compound & space group & system & theory & remark & result \\
\hline
perovskite SrBiO$_3$ & - & (010)-oriented surface & HSE06, as a correction to r2SCAN & about 0.4 eV less on a face of like energy & electron affinity χ calculated with HSE06 3.98 eV; ionisation energy calculated with HSE06 5.18 eV \\
orthorhombic LiSi$_2$N$_3$ & Cmc2$_1$ & (110)-oriented surface & HSE06, as a correction to r2SCAN & - & electron affinity χ calculated with HSE06 -0.20 eV; HSE06 ionization potential of the most stable surface 6.31 eV \\
Lu2SiO5 & C2/c & (100) surface & HSE06, as a correction to r2SCAN & - & electron affinity χ calculated with HSE06 1.15 eV; ionisation energy calculated with HSE06 7.23 eV \\
Y2(CN2)3 & R-3c & (01-12) surface & HSE06, as a correction to r2SCAN & - & electron affinity χ calculated with HSE06 1.87 eV; HSE06 ionization potential of the most stable surface 7.12 eV \\
orthorhombic CuGaO$_2$ & Pna2$_1$ & (100)-oriented surface & HSE06, as a correction to r2SCAN & - & electron affinity χ calculated with HSE06 4.60 eV; HSE06 ionization potential of the most stable surface 6.16 eV \\
rhombohedral Zn$_2$GeO$_4$ & - & (11-20)-oriented surface & HSE06, as a correction to r2SCAN & about 0.8 eV less on a face of like energy & electron affinity χ calculated with HSE06 5.03 eV; ionisation energy calculated with HSE06 9.08 eV \\
rhombohedral CdAlSbTe & R3m & (11-20)-oriented surface & HSE06, as a correction to r2SCAN & - & electron affinity χ calculated with HSE06 3.67 eV; HSE06 ionization potential of the most stable surface 5.37 eV \\
Ba2SrTeO6 & R-3 & (01-12) surface & HSE06, as a correction to r2SCAN & from the mean of two faces 0.8 eV apart; about 1.3 eV less on a face of like energy & electron affinity χ calculated with HSE06 0.19 eV; HSE06 ionization potential of the most stable surface 5.57 eV \\
CaGeO3 & C2/c & (10-1) surface & HSE06, as a correction to r2SCAN & - & electron affinity χ calculated with HSE06 3.46 eV; ionisation energy calculated with HSE06 8.60 eV \\
Ca2ZrO4 & Pbam & (111) surface & HSE06, as a correction to r2SCAN & - & electron affinity χ calculated with HSE06 0.49 eV; HSE06 ionization potential of the most stable surface 6.01 eV \\
monoclinic BiScO$_3$ & C2/c & (111)-oriented surface & HSE06, as a correction to r2SCAN & - & electron affinity χ calculated with HSE06 2.01 eV; ionisation energy calculated with HSE06 6.01 eV \\
orthorhombic ZnSiO$_3$ & Cmme & (100)-oriented surface & HSE06, as a correction to r2SCAN & - & electron affinity χ calculated with HSE06 2.36 eV; HSE06 ionization potential of the most stable surface 7.74 eV \\
Sr2PbO4-type Cd$_2$SnO$_4$ & - & (010)-oriented surface & HSE06, as a correction to r2SCAN & - & electron affinity χ calculated with HSE06 4.86 eV; ionisation energy calculated with HSE06 6.91 eV \\
TlLa3O6 & Cmc21 & (110) surface & HSE06, as a correction to r2SCAN & - & electron affinity χ calculated with HSE06 2.52 eV; HSE06 ionization potential of the most stable surface 5.86 eV \\
Cd2TeSe & P-4m2 & (100) surface & HSE06, as a correction to r2SCAN & - & electron affinity χ calculated with HSE06 4.62 eV; HSE06 ionization potential of the most stable surface 5.93 eV \\
wakefieldite (YVO$_4$) & - & (100)-oriented surface & HSE06, as a correction to r2SCAN & - & electron affinity χ calculated with HSE06 4.19 eV; ionisation energy calculated with HSE06 8.68 eV \\
tetragonal Ca$_3$Al$_2$O$_6$ & I4/mmm & (001)-oriented surface & HSE06, as a correction to r2SCAN & - & electron affinity χ calculated with HSE06 0.89 eV; HSE06 ionization potential of the most stable surface 5.09 eV \\
monoclinic Y$_2$MoO$_6$ & C2/c & (42-1)-oriented surface & HSE06, as a correction to r2SCAN & about 1.6 eV more on a face of like energy & electron affinity χ calculated with HSE06 3.60 eV; HSE06 ionization potential of the most stable surface 7.24 eV \\